First-principles data

We ran RPBE//rev-vdW-DF2 on the reaction TiCpCl3* → Ti(cyclo[CCHCHCHCH])Cl3* + H* on Al-terminated γ-TiAl(110) precovered with 6.6 H per nm² (1.37 nm² of surface per periodic cell) (remark: the layer has a lower arrangement that the search missed; counts from the reactant's rearranged layer; the top may be too high, as its layer is in a higher form than the reactant's) and found that its E_TS relative to the gas-phase reactant is 0.93 eV. When Cp2MoH2(ads) → CpMoH2(ads) + Cp(ads) on Mo(321) with 10.8 H/nm² preadsorbed (1.67 nm² of surface per periodic cell) is calculated with r2SCAN+rVV10//rev-vdW-DF2 (remark: the same calculation in rev-vdW-DF2 missed its lab check on clean surfaces' barriers; an adsorbate's ring lies on the surface, and has nearly left its metal), the activation energy (E_a) relative to the adsorbed reactant state is 0.03 eV. We ran HSE06 on Co on As's site in α-As2Te3 [C2/m] (on the 4i site with 6 Te neighbours at a mean 2.88 Å) (remark: spin-orbit coupling matters here, and is left out; less sure for a partly filled d or f shell; this method missed its lab check) and found that its (0/-) defect level above the top of the valence band is 0.17 eV and its (0/-) defect level below the bottom of the conduction band is 0.56 eV. When an O atom (of a hydroxyl; neighbours In at 2.22 Å (which has 6 O), In at 2.23 Å (6 O); H at 0.968 Å; 0.97 Å from the defect) at interstitial H (charge -1; as a hydroxyl; nearest metals In at 2.5 Å, In at 2.6 Å, In at 2.8 Å, In at 2.9 Å and In at 3.3 Å) in amorphous In-Zn-O with In:Zn = 1:2 is calculated with HSE06 on r2SCAN geometries (remark: such values missed their lab check; a learned potential made the glass; metals trap two of the electrons, and in HSE06 such forms are almost never as stable as charge +1; includes a lasting rearrangement of the glass), the ¹⁷O quadrupole coupling constant (C_Q) is -7.06 MHz and the quadrupole asymmetry parameter η is 0.24. When an ordered monolayer of the alkyne C10H18 (R-C≡CH → RCC* + ½ H2, R = octyl) on bare Ni(111) (3.85 molecules per nm², 1 per cell) is calculated with optB88-vdW on rev-vdW-DF2 geometries (remark: not checked against measurements; noisy by about 0.05 eV), the substrate work function before coating is 5.39 eV. We ran r2SCAN on r2SCAN+rVV10 geometries on an N atom (in C5H16NSi, which has no bond to the surface; bonded to H, 2 C and Si; donating an H bond to O) of reacted SiMe3(NMe2) (turned into C5H16NSi (with H from the slab, with no bond to the surface)) on α-quartz SiO₂(10-10) with 7.6 vicinal silanols per nm² (adsorbate coverage of 0.76 per nm²) (remark: other products may be lower) and found that its Bader atomic charge q(N) in the electronic ground state is -1.45 e, its q_Bader(N) with the core hole (hole charge included) is -1.30 e and its Bader electron gain ΔN of the adsorbate in response to core ionization (overestimates the transferred charge) is 0.11. When the band of the C-C stretch of CH3 bonded to C (mixed with the skeletal bend at SiH2 bonded to N and O; bend of OH bonded to Ga and In; the 4th highest in wavenumber of 4 such; one mode per cell) at the reacting site before the step O-SiH2(NHtBu)* + H2O → O-SiH2(OH)* + tBuNH2 (earlier: SiH2(NHtBu)2 binds at O-H and loses NHtBu as tBuNH2) on amorphous InGaZnO4 with 6.9 OH per nm² (1.2 nm² cell) is calculated with PBEsol (remark: one small patch, and a learned potential made the glass), the average bond length for the stretching mode is 1.527 Å. When Ni(CH3C(CH2)CH3)(tmeda)Cl adsorbed on Al-terminated Ni2Al3(10-11) (tmeda: tetramethylethylenediamine) is calculated with rev-vdW-DF2 (remark: this method missed its lab check; a pose with a barely broken bond is lower; some starts fell apart, so it may be short-lived), the formation energy E_f with respect to solid nickel and gaseous CH₄, NH₃, HCl and H₂ is 7.12 eV.